Simulation summary

rev-vdW-DF2 run on α-cristobalite SiO2(101) with a single-silanol density of 4.9 nm⁻², band of the Si-O stretch of OH bonded to Si (mixed with the bend of OH bonded to Si; antisymmetric Si-O stretch of OH bonded to Si; 5 modes per cell) at the reacting site before the step Si-O-H* + HfCl4 → Si-O-HfCl3* + HCl (earlier: SiCl4 binds at O-H and loses Cl as HCl, then H2O replaces the grafted group's Cl with OH, releasing HCl (three times)), cell covering 1.6 square nanometres (remark: such values missed their lab check in r2SCAN+rVV10) finished: intensity-weighted average harmonic wavenumber = 888 1/cm